Computed values

zinc-blende BP (space group F-43m), Ga on B's site, neutral, 1e20 defects/cm³, 300 K, relaxation-time approximation / PBEsol (partly with r2SCAN force constants) + T-matrix and Boltzmann transport (remark: the same calculation in r2SCAN missed its lab check) / phonon frequency (below which 50% of the heat is carried): 3.2 THz / phonon mean free path (below which 50% of the heat is carried): 360 nm
Ir (space group Fm-3m), free-standing 4 nm thick (111) film, 18 atomic layers, 300 K, current along [1-21] / PBEsol + non-self-consistent spin-orbit coupling on rescaled r2SCAN geometries (remark: not checked against measurements; a lower magnetic state may have been missed) / ballistic conductance per width: 83.7 G₀/nm / ballistic conductance per cross-sectional area: 1.63 ×10¹⁵ S/m² / ratio to the bulk's ballistic conductance per area: 0.847 / ratio to the bulk's conductivity (at the same constant relaxation time): 0.724